{"compound": "orthorhombic In3AlP3As", "space_group": "Amm2", "method": "DFT (LDA)", "formation energy [eV atom⁻¹]": -0.1}
{"compound": "trigonal ordered Sn0.5Si0.5O2", "space_group": "P321", "method": "SevenNet-0 (machine-learned potential)", "formation energy [eV atom⁻¹]": -2.1}
{"compound": "rhombohedral Sc6YN7", "space_group": "R-3m", "method": "PET-OMAD-S+D3(BJ) (machine-learned potential)", "formation energy [eV atom⁻¹]": -2.2}
{"compound": "trigonal SrAl2Si2", "space_group": "P-3m1", "method": "PW91", "formation energy [eV atom⁻¹]": -0.4}
{"compound": "hexagonal CoNiSSe", "space_group": "P-6m2", "method": "DFT (r2SCAN)", "remark": "doubtful: it includes the strain energy of another functional's geometry", "formation energy [eV atom⁻¹]": -0.2}
{"compound": "hexagonal CdIn2GeO6", "space_group": "P-6m2", "method": "WC", "remark": "doubtful: it includes the strain energy of another functional's geometry", "formation energy [eV atom⁻¹]": -1.3}
{"compound": "tetragonal BeHg3O4", "space_group": "I-42m", "method": "WC", "formation energy [eV atom⁻¹]": -0.9}
{"compound": "trigonal Pb6S5Se", "space_group": "P-3m1", "method": "DFT (r2SCAN)", "remark": "doubtful: it includes the strain energy of another functional's geometry", "formation energy [eV atom⁻¹]": -0.7}
{"compound": "monoclinic NaIn", "space_group": "C2/m", "method": "DFT (LDA)", "remark": "doubtful: it includes the strain energy of another functional's geometry", "formation energy [eV atom⁻¹]": -0.1}
{"compound": "Ca2SrTi3O9", "space_group": "Amm2", "method": "DFT (PBEsol)", "formation energy [eV atom⁻¹]": -3.2}
{"compound": "monoclinic VTaNbC3", "space_group": "C2/m", "system": "C2/m ordered phase, 67% dissimilar pairs", "method": "AM05", "remark": "doubtful: it includes the strain energy of another functional's geometry", "formation energy [eV atom⁻¹]": -0.6}
{"compound": "CaSnO2", "space_group": "P4mm", "method": "r²SCAN+rVV10", "formation energy [eV atom⁻¹]": -2.2}
{"compound": "SbB3N4", "space_group": "P-6m2", "method": "DFT (LDA)", "remark": "doubtful: it includes the strain energy of another functional's geometry", "formation energy [eV atom⁻¹]": 0.9}
{"compound": "tetragonal RuCoIr", "space_group": "I4mm", "method": "DFT (PBE)", "remark": "doubtful: it includes the strain energy of another functional's geometry", "formation energy [eV atom⁻¹]": 0.1}
{"compound": "P4NI", "space_group": "P3m1", "method": "rev-vdW-DF2", "formation energy [eV atom⁻¹]": 0.3}
{"compound": "tetragonal ordered PbS0.5Se0.5", "space_group": "P4mm", "method": "DFT (r2SCAN)", "remark": "doubtful: it includes the strain energy of another functional's geometry", "formation energy [eV atom⁻¹]": -0.7}
{"compound": "rhombohedral Cu2CoNiF6", "space_group": "R-3", "method": "PBE+U", "formation energy [eV atom⁻¹]": -1.8}
{"compound": "tetragonal RhIr5Al6", "space_group": "P4/mmm", "method": "DFT (PBE)", "remark": "doubtful: it includes the strain energy of another functional's geometry", "formation energy [eV atom⁻¹]": -0.9}
{"compound": "TiMoN2", "space_group": "P3m1", "method": "DFT (PBE)", "formation energy [eV atom⁻¹]": -1.0}
{"compound": "tetragonal GeSb2S4", "space_group": "I-4m2", "method": "SevenNet-0 (machine-learned potential)", "formation energy [eV atom⁻¹]": -0.1}
{"compound": "rhombohedral Hf7NbC4", "space_group": "R3m", "method": "DFT (PBEsol)", "remark": "doubtful: it includes the strain energy of another functional's geometry", "formation energy [eV atom⁻¹]": -0.7}
{"compound": "W2Ta", "space_group": "I4/mmm", "method": "DFT (PBEsol)", "formation energy [eV atom⁻¹]": -0.1}
{"compound": "orthorhombic Te3MoO12", "space_group": "Pmm2", "method": "DFT (LDA)", "remark": "doubtful: it includes the strain energy of another functional's geometry", "formation energy [eV atom⁻¹]": -1.0}
{"compound": "tetragonal NiRu2Zn", "space_group": "P4/mmm", "method": "MACE-MPA-0 (machine-learned potential)", "formation energy [eV atom⁻¹]": 0.2}